{"formula": "α-alumina", "case": "La–Cu defect pair (La(Al)–Cu(i)), charge 0, spin 1/2, about C1 symmetry, nucleus: O with 4 Al at 1.87 to 2.09 Å, 3.32 Å from the atom with the most spin", "xc": "r2SCAN on HSE06 geometries", "remark": "this charge is never the stable one; in a test radical the isotropic part was over 25% off the all-electron value", "¹⁷O isotropic hyperfine coupling constant [MHz]": -29.9, "uniaxial hyperfine constant b of the oxygen-17 nucleus (A∥ = a + 2b) [MHz]": -2.74}
{"formula": "monoclinic hafnium oxide", "case": "Sr–Ti defect pair (Sr(Hf)–Ti(Hf)), charge -1, spin 1/2, about C1 symmetry, nucleus: O with 1 O at 2.12 Å and 3 Hf at 2.13 to 2.20 Å, with the most spin", "xc": "HSE06", "remark": "this charge is never the stable one", "¹⁷O isotropic hyperfine coupling constant [MHz]": -72.3, "uniaxial hyperfine constant b of the oxygen-17 nucleus (A∥ = a + 2b) [MHz]": -95.7, "e²qQ/h for ¹⁷O [MHz]": -8.86, "EFG asymmetry parameter η": 0.15, "spin density integrated over the atom's Voronoi cell [electrons]": 0.589, "s contribution to the site's PAW-sphere spin magnetisation [electrons]": 0.013}
{"formula": "monoclinic zirconia", "case": "Al–N defect pair (Al(Zr)–N(O)), charge +3, spin 1/2, on the O site with 3 Zr at a mean 2.09 Å, about C1 symmetry, nucleus: O with 1 Al at 1.84 Å and 3 Zr at 2.21 to 2.28 Å, 2.63 Å from the atom with the most spin", "xc": "HSE06", "¹⁷O isotropic hyperfine coupling constant [MHz]": -2.74, "uniaxial hyperfine constant b of the oxygen-17 nucleus (A∥ = a + 2b) [MHz]": -2.20, "spin density integrated over the atom's Voronoi cell [electrons]": 0.011, "local p-channel spin population (PAW-sphere projection) [electrons]": 0.009}